With r2SCAN meta-GGA, we obtain for a neutral Ga-site vacancy (6-fold site) in Sr-Zn-Ga compound SrZn3Ga9 (P-1) (26-atom cell) a density of states within about 0.4 eV of the Fermi energy of 0.341 states/eV per atom.
With r2SCAN-L, we obtain for a neutral Sr-site vacancy in Sr-Au-Ga compound SrAu6Ga2 (C2/m) (36-atom cell) a density of states within about 0.4 eV of the Fermi energy of 0.338 states/eV per atom.